Zn3Al2SeS5 (R3) | HSE06 hybrid DFT | κ<sub>ph</sub> at room temperature along the most thermally conductive direction, from the BTE at the HSE06 level 9.18 W m⁻¹ K⁻¹
spinel CdRh<sub>2</sub>O<sub>4</sub>, temperature: 300 | HSE06 hybrid DFT | κ<sub>ph</sub> at room temperature along the most thermally conductive direction, from the BTE at the HSE06 level 31.64 W m⁻¹ K⁻¹ | average lattice thermal conductivity without isotope scattering at room temperature from the Boltzmann transport equation using HSE06 32.22 W m⁻¹ K⁻¹ | 4ph share of the total scattering rate of heat-carrying phonons at room temperature (HSE06 phonon BTE) 4.0 % | thermal-conductivity-weighted median phonon mean free path at room temperature from HSE06 BTE calculations 149.0 nm | κ<sub>ph</sub>(300 K) along a from HSE06 Boltzmann transport calculations 31.64 W m⁻¹ K⁻¹ | κ<sub>L</sub> along b at room temperature (BTE, HSE06) 31.64 W m⁻¹ K⁻¹
sphalerite ZnTe, temperature: 300 | HSE06 hybrid DFT | κ<sub>ph</sub> at room temperature along the most thermally conductive direction, from the BTE at the HSE06 level 17.26 W m⁻¹ K⁻¹ | average lattice thermal conductivity without isotope scattering at room temperature from the Boltzmann transport equation using HSE06 17.91 W m⁻¹ K⁻¹ | 4ph share of the total scattering rate of heat-carrying phonons at room temperature (HSE06 phonon BTE) 19.5 % | thermal-conductivity-weighted median phonon mean free path at room temperature from HSE06 BTE calculations 344.8 nm | κ<sub>ph</sub>(300 K) along a from HSE06 Boltzmann transport calculations 17.26 W m⁻¹ K⁻¹ | κ<sub>L</sub> along b at room temperature (BTE, HSE06) 17.26 W m⁻¹ K⁻¹; vs experiment: thermal conductivity 0.18 W/(cm K) (cubic, 300 K)
Mg<sub>3</sub>WN<sub>4</sub> (Pmn2<sub>1</sub>, No. 31) | HSE06 hybrid DFT | κ<sub>ph</sub> at room temperature along the most thermally conductive direction, from the BTE at the HSE06 level 39.21 W m⁻¹ K⁻¹